Computed values

Within r2SCAN, Y₃Cu₅Al₆ in Pmmn, no. 59 is found to have a PDOS(E_F) of yttrium 4d orbitals per eV per atom of Y of 0.70, a PDOS(E_F) of copper 3d orbitals per eV per atom of Cu of 0.099 and a PDOS(E_F) of aluminum 3p orbitals per eV per atom of Al of 0.28.
Within r2SCAN, Ti₅Ga₂Sb₂ in Cmce, no. 64 is found to have a PDOS(E_F) of titanium 3d orbitals per eV per atom of Ti of 1.08, a PDOS(E_F) of gallium 4s orbitals per eV per atom of Ga of 0.005, a PDOS(E_F) of gallium 4p orbitals per eV per atom of Ga of 0.082, a PDOS(E_F) of antimony 5s orbitals per eV per atom of Sb of 0.007 and a PDOS(E_F) of antimony 5p orbitals per eV per atom of Sb of 0.091.
Within r2SCAN, Mg₂AuZn₆ in C2/m, no. 12 is found to have a PDOS(E_F) of gold 5d orbitals per eV per atom of Au of 0.033 and a PDOS(E_F) of zinc 3d orbitals per eV per atom of Zn of 0.005.
Zr₅Te₆ in P3̄m1, no. 164 was studied in r2SCAN+rVV10, where its PDOS(E_F) of zirconium 4d orbitals per eV per atom of Zr equals 0.85, its PDOS(E_F) of tellurium 5s orbitals per eV per atom of Te equals 0.009 and its PDOS(E_F) of tellurium 5p orbitals per eV per atom of Te equals 0.11.